| crystal | system | method | remark | result |
|---|---|---|---|---|
| hydroxyl-terminated α-Al2O3(0001) at a bridging OH coverage of 15.3 nm⁻² | Al atom (in C2H5Al; bonded to C, and to 3 O of the surface) of the adsorbed product of the step O-H* + O-AlEt2* → (O)2AlEt* + C2H6 (earlier: AlEt3 monomer binds at O-H and loses Et as C2H6), adsorption density 0.73 nm⁻² | r2SCAN ΔSCF on r2SCAN+rVV10 geometries | not checked against measurements; the product may have lower forms | core-level Al 2p3/2 binding-energy shift (relative to Al bonded to 3 C in gaseous AlEt3) -1.61 eV; initial-state part of the Al 2p3/2 shift (relative to Al bonded to 3 C in gaseous AlEt3) -0.90 eV; final-state (screening) part of the Al 2p3/2 shift (relative to Al bonded to 3 C in gaseous AlEt3) -0.71 eV |
| bare RuAl(110) | Al atom (in C4H10AlO; bonded to O and C, and to 2 Ru of the surface) of reacted AlMe2(OiPr) (split into C4H10AlO (on Al and Ru) and CH3 (on Ru)), coverage 1.00 per nm² | PBEsol ΔSCF on r2SCAN+rVV10 geometries | its lab check passed, but had no case like this; other products may be lower | core-level Al 2p3/2 binding-energy shift (relative to the substrate's own line) 0.76 eV |
| bare NiAl(110) | surface Al atom (bonded to 6 Ni and 4 Al, and to N of the adsorbate; level with the adsorbate-free surface's top heavy atom; one of 2 alike) beside adsorbed atomic N, coverage 1.08 per nm² | RPBE ΔSCF on r2SCAN+rVV10 geometries | its lab check passed, but had no case like this; a bond of the surface opens | core-level Al 2p3/2 binding-energy shift (relative to the substrate's own line) 0.46 eV |
| clean AlN(10-10) surface | surface Al atom (bonded to 3 N, and to Cl of the adsorbate; level with the adsorbate-free surface's top heavy atom) beside intact adsorbed MoO2Cl2, adsorption density 1.08 nm⁻² | PBEsol ΔSCF on r2SCAN+rVV10 geometries | its lab check passed, but had no case like this; partly dissociated, with a bond stretched by over 18%; at best metastable, as a reacted form is lower | core-level Al 2p3/2 binding-energy shift (relative to the substrate's own line) 1.18 eV |